- monoclinic HfZr₄O (C2/c): r²SCAN states at the Fermi level 0.49 per eV per atom
- C4H2N4S4 (C2/c): r2SCAN+rVV10 electron mass (at 2° from a) 2.1 m_e, electron mass (along b) 10 m_e, electron mass (at 2° from the normal to the ab plane) 22 m_e
- Ti2Ni9Ge (P4/mmm): r²SCAN permittivity at 633 nm (ε1) -8.3, permittivity at 633 nm (ε2) 34
- rhombohedral NiTe₂Br (R3̄m): r²SCAN computed band gap 0.00 eV
- monoclinic Th₆AsP₂S₃ (C2/m): r²SCAN interband ε2 (3 eV) 2.5, interband ε2 (5 eV) 9.4
- triclinic La₁₀MgGa₉O₃₀ (P1̄): r²SCAN mean Bader basin volume (La) 17.3 Å³, mean Bader basin volume (Mg) 4.2 Å³, mean Bader basin volume (Ga) 6.6 Å³, mean Bader basin volume (O) 11.8 Å³
- rhombohedral Ba₃La₃YTe₈ (R3̄m): r2SCAN+rVV10 resistivity times mean free path along worst axis 40.6 ×10⁻¹⁶ Ω m²
- tetragonal Co₅Zn₂GaB₂ (P4/mbm): r²SCAN electrons per atom (filled shells, Ga 4p) 2.6, band centre from the Fermi level (filled shells, Ga 4p) -4.12 eV, electrons per atom (filled shells, B 2p) 2.8, band centre from the Fermi level (filled shells, B 2p) -4.71 eV
- trigonal AgZnIrF₆ (P3̄1c): r²SCAN energy above hull 48 meV/atom, cohesive energy 3.65 eV/atom, density 6.19 g/cm³, formation energy with spin-orbit coupling -1.805 eV/atom
- tetragonal Ce₂PuO₄Se (P4/mmm): r2SCAN+U volume 17.3 Å³ per atom
- monoclinic Sc₃HfIn (P2₁/m): r²SCAN resistivity times mean free path along worst axis 71.8 ×10⁻¹⁶ Ω m²
- monoclinic NbCoB (P2₁/m): r²SCAN magnetic moment 0.00 μB per atom